DFT results

Crystal & Symmetry & Functional & Result \\
\hline
NaHF2 (sodium hydrogen difluoride) & R-3m, No. 166 & r2SCAN & average Na Bader charge 0.91 e; average H Bader charge 0.74 e; average F Bader charge -0.82 e \\
Y2In3 & Cmce, No. 64 & r2SCAN & yttrium 4d occupation number per atom 2.0; barycentre of the filled part of the Y 4d band referenced to the Fermi energy -1.50 eV; indium 5s occupation number per atom 1.0; barycentre of the filled part of the In 5s band referenced to the Fermi energy -5.87 eV; indium 5p occupation number per atom 2.3; barycentre of the filled part of the In 5p band referenced to the Fermi energy -2.57 eV \\